Computed values

crystal	space group	system	functional	result
tetragonal Ti$_{5}$HfN$_{6}$	P4/mmm	-	r2SCAN+rVV10	density of electronic states g(E) within roughly 0.4 eV on either side of the Fermi level 0.402 states/eV per atom
BaScB2O6	R-3	neutral Sc-on-Ba antisite, 40-atom cell	SCAN+rVV10	density of electronic states g(E) within roughly 0.4 eV on either side of the Fermi level 0.504 states/eV per atom
hexagonal close-packed ruthenium metal	-	-	DFT (LDA)	density of electronic states g(E) within roughly 0.4 eV on either side of the Fermi level 0.820 states/eV per atom
SrPdAg4	F-43m	neutral O interstitial, 24-atom cell	SOGGA	density of electronic states g(E) within roughly 0.4 eV on either side of the Fermi level 0.304 states/eV per atom
monoclinic Ag$_{2}$Au$_{5}$Mg	C2/m	-	SOGGA11	density of electronic states g(E) within roughly 0.4 eV on either side of the Fermi level 0.281 states/eV per atom
tetragonal RuFeLaGe$_{2}$	I-4m2	neutral interstitial C atom (C$_\text{i}$), 25-site supercell	hybrid DFT (HSE06)	density of electronic states g(E) within roughly 0.4 eV on either side of the Fermi level 0.360 states/eV per atom
Sc3ZnAl3Ge2	P31m	Ga substituting for Ge, 1 in 6	HSE12s	density of electronic states g(E) within roughly 0.4 eV on either side of the Fermi level 0.378 states/eV per atom
tetragonal Au$_{2}$CaGe$_{2}$	I4/mmm	As incorporated on the Ge sublattice (As$_\text{Ge}$), on 1 of 10 sublattice sites	DFT-PBEsol	density of electronic states g(E) within roughly 0.4 eV on either side of the Fermi level 0.298 states/eV per atom
SrTa3O6	R3m	neutral Sr vacancy, 50-atom cell	rMS-RPBEl	density of electronic states g(E) within roughly 0.4 eV on either side of the Fermi level 0.394 states/eV per atom
tetragonal InAu$_{4}$Sr$_{2}$Si$_{3}$	P-4m2	Pt incorporated on the Au sublattice (Pt$_\text{Au}$) (site 1 of 3), 25% Pt substitution	r2SCAN-L	density of electronic states g(E) within roughly 0.4 eV on either side of the Fermi level 0.428 states/eV per atom
rhombohedral La$_{8}$As$_{3}$P$_{3}$N	R-3m	neutral P monovacancy (V$_\text{P}$), 30-site supercell	BLYP	density of electronic states g(E) within roughly 0.4 eV on either side of the Fermi level 0.697 states/eV per atom
monoclinic Al$_{3}$Cu$_{8}$	C2/m	-	r2SCAN+D3(BJ)	density of electronic states g(E) within roughly 0.4 eV on either side of the Fermi level 0.264 states/eV per atom
Ca2Cu3ZnGa4	P-4m2	neutral Zn-on-Ga antisite (site 1 of 3), 30-atom cell	DFT (r2SCAN)	density of electronic states g(E) within roughly 0.4 eV on either side of the Fermi level 0.388 states/eV per atom
tetragonal AuBa$_{2}$	I4$_{1}$/amd	Ni incorporated on the Au sublattice (Ni$_\text{Au}$), on 1 of 8 sublattice sites	DFT (r2SCAN)	density of electronic states g(E) within roughly 0.4 eV on either side of the Fermi level 0.832 states/eV per atom
tetragonal Sn$_{3}$InTe$_{4}$	P4/mmm	Ga incorporated on the Sn sublattice (Ga$_\text{Sn}$) (site 1 of 2), on 1 of 12 sublattice sites	DFT (r2SCAN)	density of electronic states g(E) within roughly 0.4 eV on either side of the Fermi level 0.271 states/eV per atom
cubic BiTi$_{3}$	Pm-3n	Mg incorporated on the Bi sublattice (Mg$_\text{Bi}$), on 1 of 8 sublattice sites	SCAN	density of electronic states g(E) within roughly 0.4 eV on either side of the Fermi level 1.449 states/eV per atom
Ca4PdAg	P4/mcc	Ni substituting for Pd, 1 in 4	HSEsol	density of electronic states g(E) within roughly 0.4 eV on either side of the Fermi level 0.566 states/eV per atom
cubic CuPt$_{7}$	Fm-3m	-	r2SCAN+rVV10	density of electronic states g(E) within roughly 0.4 eV on either side of the Fermi level 1.118 states/eV per atom
cubic Al$_{12}$W	Im-3	Cu incorporated on the Al sublattice (Cu$_\text{Al}$), on 1 of 48 sublattice sites	AM05	density of electronic states g(E) within roughly 0.4 eV on either side of the Fermi level 0.382 states/eV per atom
hexagonal Al$_{2}$Pt$_{3}$La	P6/mmm	neutral Al self-interstitial (Al$_\text{i}$), 36-site supercell	hybrid DFT (HSE06)	density of electronic states g(E) within roughly 0.4 eV on either side of the Fermi level 0.313 states/eV per atom
rhombohedral Nb$_{3}$HfCa$_{4}$N$_{8}$	R-3m	neutral Nb-on-Ca antisite (Nb$_\text{Ca}$) (site 1 of 2), 32-site supercell	mBEEF	density of electronic states g(E) within roughly 0.4 eV on either side of the Fermi level 0.326 states/eV per atom
Zr6AuGa	Pm-3	neutral He interstitial, 32-atom cell	HISS	density of electronic states g(E) within roughly 0.4 eV on either side of the Fermi level 0.574 states/eV per atom
indium monotelluride-II	-	Ta incorporated on the In sublattice (Ta$_\text{In}$), on 1 of 16 sublattice sites	optB86b-vdW	density of electronic states g(E) within roughly 0.4 eV on either side of the Fermi level 0.451 states/eV per atom
rhombohedral Cu$_{3}$CaS$_{3}$	R-3	-	DFT (r2SCAN)	density of electronic states g(E) within roughly 0.4 eV on either side of the Fermi level 0.634 states/eV per atom
tetragonal CdPt$_{5}$P	P4/mmm	Ga incorporated on the Cd sublattice (Ga$_\text{Cd}$), on 1 of 4 sublattice sites	optB88-vdW	density of electronic states g(E) within roughly 0.4 eV on either side of the Fermi level 0.391 states/eV per atom
monoclinic Zr$_{3}$Hf$_{2}$InN$_{4}$	C2/m	-	BEEF-vdW	density of electronic states g(E) within roughly 0.4 eV on either side of the Fermi level 0.529 states/eV per atom; excess enthalpy over a mechanical mixture of C2/m InHf$_{5}$N$_{4}$ and C2/m InZr$_{5}$N$_{4}$ -6.308 meV atom⁻¹
tetragonal NiVBaAs$_{2}$	I-4m2	-	SOGGA	density of electronic states g(E) within roughly 0.4 eV on either side of the Fermi level 0.584 states/eV per atom; spin polarisation in the vicinity of the Fermi level 40.63 %; max. atomic spin moment m$_{s}$ 1.159 μB
tetragonal Al$_{2}$Hf$_{3}$	P4$_{2}$/mnm	-	DFT-PBEsol	density of electronic states g(E) within roughly 0.4 eV on either side of the Fermi level 0.928 states/eV per atom
trigonal VTiZrN$_{3}$	P3m1	C incorporated on the N sublattice (C$_\text{N}$) (next to 3 Ti and 3 V), on 1 of 12 sublattice sites	DFT-PBEsol	density of electronic states g(E) within roughly 0.4 eV on either side of the Fermi level 0.456 states/eV per atom
fluorite-type Sn$_{2}$Pt	-	Ni incorporated on the Pt sublattice (Ni$_\text{Pt}$), on 1 of 8 sublattice sites	DFT (LDA)	density of electronic states g(E) within roughly 0.4 eV on either side of the Fermi level 0.363 states/eV per atom
Lu5Sn3O	Fmmm	N substituting for O, 1 in 4	r2SCAN+SOC	density of electronic states g(E) within roughly 0.4 eV on either side of the Fermi level 0.516 states/eV per atom
gamma-titanium aluminide	P4/mmm	Hg incorporated on the Al sublattice (Hg$_\text{Al}$), on 1 of 16 sublattice sites	BEEF-vdW	density of electronic states g(E) within roughly 0.4 eV on either side of the Fermi level 0.909 states/eV per atom